P21/c-phase ZrO2 with 6.25% of cation sites Y, 6.25% of cation sites Gd and 3.12% of O sites vacant to compensate charge, zero stress, one Zr28Y2Gd2O62 special quasirandom structure (SQS) by DFT (PBEsol) (remark: not checked against measurements; a more distorted form of the stress-free polar phase is lower) => relative energy with respect to the ferroelectric Pca2_1 phase -41.2 meV per formula unit
Zr:HfO2 in the non-polar Pbcn phase, 75% Zr on cation sites, zero stress, one Zr24Hf8O64 special quasirandom structure (SQS) by HSE06 on r2SCAN+rVV10 geometries (remark: not checked against measurements) => relative energy with respect to the ferroelectric Pca2_1 phase 31.8 meV per formula unit
P21/c-phase ZrO2 with 3.12% of cation sites La, 3.12% of cation sites Al and 1.56% of O sites vacant to compensate charge, zero stress, one Zr30LaAlO63 special quasirandom structure (SQS) by r2SCAN meta-GGA (remark: not checked against measurements) => relative energy with respect to the ferroelectric Pca2_1 phase -35.0 meV per formula unit
tetragonal (P42/nmc) Hf0.5Zr0.5O2 with Y on 12.5% of the cation sites, Ti on 6.25% of the cation sites and compensating vacancies on 3.12% of the O sites, stress-free, one quasi-random Hf13Zr13Y4Ti2O62 cell by HSE06 on r2SCAN+rVV10 geometries (remark: the same calculation in r2SCAN+rVV10 missed its lab check; the tetragonal cell is distorted, and is tetragonal only on average) => relative energy with respect to the ferroelectric Pca2_1 phase -23.8 meV per formula unit